We ran r²SCAN+rVV10 on CaLaAsTe [R3m, #160] and found that its calculated smallest direct gap is 1.61 eV and its calculated band-gap energy (incl. SOC) is 0.87 eV. We ran r²SCAN on HfCo6Ga6 [Immm] (remark: metallic, and in good metals electrons carry most of the heat) and found that its ratio of bulk to shear moduli (K/G) is 1.81, its compressional wave velocity is 5.41 km/s, its shear-wave speed cs is 3.06 km/s, its vm is 3.40 km/s, its T_Debye is 428 K and its κ_min is 1.1 W/m·K. When Ba5Y8Mn4O21 [I4/m, #87] is calculated with r²SCAN+U, the number of electrons in occupied 2p states per O atom is 5.1 and the mean energy of the filled oxygen 2p states measured from the valence band edge is -3.33 eV. We ran r²SCAN on Cu2Au8Zn [C2/m] and found that its Cu-3d N(EF) per eV per Cu atom is 0.13, its Au-5d N(EF) per eV per Au atom is 0.085 and its Zn-3d N(EF) per eV per Zn atom is 0.006. When CeAg3F7 [Cm, #8] is calculated with r²SCAN, the B0 is 45 GPa. We ran r²SCAN on TlCoNpS3 [Cmcm] and found that its average net Bader charge per Tl atom is 0.67 e, its average net Bader charge per Co atom is 0.65 e, its average net Bader charge per Np atom is 1.94 e and its average net Bader charge per S atom is -1.09 e. When SrPt2GeSi [P4/nmm] is calculated with r²SCAN, the bare plasma frequency ωpl is 4.84 eV, the root mean square (RMS) electron velocity on the Fermi surface is 6.47 ×10⁵ m/s, the ρλ is 13.9 ×10⁻¹⁶ Ω m², the smallest intraband plasma frequency is 1.88 eV, the plasma frequency along the direction where it is highest is 5.78 eV and the product of resistivity and electron mean free path along the most favourable axis is 9.77 ×10⁻¹⁶ Ω m². When SrPdZn2Si [Imm2, #44] is calculated with r²SCAN, the average Bader volume per Sr atom is 18.3 Å3, the average Bader volume per Pd atom is 22.4 Å3, the average Bader volume per Zn atom is 17.6 Å3 and the average Bader volume per Si atom is 20.4 Å3. When Y2AgAl [Pmma, #51] is calculated with r²SCAN, the real dielectric function ε1(633 nm) is -0.20 and the ε″(633 nm) is 20. We ran r²SCAN+rVV10 on HgCd3S4 [P-43m, #215] and found that its rigidity modulus is 15.3 GPa, its Young's modulus of elasticity is 42.4 GPa, its Poisson ratio (ν) is 0.39, its D_calc is 5.49 g/cm3, its bulk modulus B is 62.7 GPa and its universal anisotropy index A^U is 1.5. We ran r²SCAN on shandite-type Ni3Pb2Se2 [R-3m] and found that its rigidity modulus is 24.6 GPa, its Young's modulus of elasticity is 65.7 GPa, its Poisson ratio (ν) is 0.33, its D_calc is 9.39 g/cm3, its bulk modulus B is 65.8 GPa and its universal anisotropy index A^U is 0.83. We ran r²SCAN on CuAu6Ga2 [C2/m, #12] and found that its real dielectric function ε1(633 nm) is -16 and its ε″(633 nm) is 13.